DFT-PBEsol run on RaNaAgSiS4 (C2) finished: median ħω of optical transitions = 6.065 eV, mixing energy relative to RaAg2SiS4 and RaNa2SiS4 in the I222 structure = -8.425 meV/atom
HSE12 run on AlGa3Se2S2Te2 (P1) finished: median ħω of optical transitions = 6.467 eV